DFT results

Al2 Nb1 O8 Ta1 (#8), (001) in-plane biaxial strain of -3%, no out-of-plane cell relaxation
functional: HSE06@PBE
theoretical band gap: 5.24 eV

Mo2 S1 Se2 Te1 (#156)
functional: LDA
theoretical band gap: 0.42 eV

Hg1 Se1 Te1 Zn1 (#160), (10-10) in-plane biaxial strain of -4.5%, no out-of-plane cell relaxation
functional: PBEsol
theoretical band gap: 0.00 eV

C3 Ge1 Si3 Sn1 (#25), -3% strain applied along the [100] axis
functional: TPSS
theoretical band gap: 0.00 eV